Calculated properties

When a pair made of a native C interstitial and a native C interstitial in 4H-silicon carbide (space group P6$_3$mc, No. 186) (4H polytype, charge +2, Cs symmetry) is calculated with r2SCAN, the length of the defect's shortest C-C bond is 1.293 Å and the net μ$_{spin}$ is 0 μB.